First-principles data

Crystal	Space group	System	Functional	Remark	Result
triclinic Bi$_2$FeO$_5$	P1, #1	-	r²SCAN	-	cell volume per atom 14 Å^3/atom
tetragonal TiVN$_2$	I4$_1$/amd, #141	(001) slab	r²SCAN	-	E$_{surf}$ 1.5 J/m²
monoclinic BaLa$_3$Y$_2$ScHfO$_{12}$	P2$_1$, #4	(010) slab	r²SCAN	-	E$_{surf}$ 1.2 J/m²
rhombohedral Fe$_3$MoO$_6$	R3, #146	-	r²SCAN+U	-	shear modulus G 78 GPa; modulus of elasticity 208 GPa
rhombohedral Ni$_{18}$GaO$_{38}$	R-3, #148	-	r²SCAN	-	shear modulus G 41 GPa; modulus of elasticity 101 GPa
monoclinic CrV$_2$O$_7$	C2/c, #15	-	r²SCAN	the magnetic order is undecided	magnetization M 0.2 Bohr magnetons per atom
Rb4Pd2O(AsO4)2	P42/m	-	vdW-DF-cx	-	theoretical band-gap energy 1.1 eV
SrLa	P-3	-	r²SCAN	-	mass density 3.95 g/cm3; cohesive energy (E$_{coh}$) 2.87 eV per atom; density of states at the Fermi energy 0.79 per eV per atom